Calculations on the loss of the acac ligand from Al(acac)Cl2* yielding AlCl2* + acac* on the Al/Sc termination of Al3Sc(111) (acac: acetylacetonate) with rev-vdW-DF2 (remark: this method puts whole depositions too far uphill) yield an energy of reaction with all species adsorbed separately of 0.39 eV.